DFT results

Crystal & Case & Theory & Remark & Rh 3d5/2 binding energy (referenced to the Fermi level, calibrated to one measured line) [eV] & Rh 3d5/2 relative binding energy (substrate line set to zero) [eV] \\
\hline
bare Rh(111) surface & surface Rh atom (bonded to 9 Rh, and to Si of the adsorbate; level with the adsorbate-free surface's top heavy atom; one of 2 alike) beside reacted Si2Cl6 (split into 2 × Cl2Si (on Rh) and 2 × Cl (on Rh)), coverage 1.01 per nm² & PBEsol ΔSCF on r²SCAN+rVV10 geometries & its lab check passed, but had no case like this; other products may be lower & 306.98 & -0.23 \\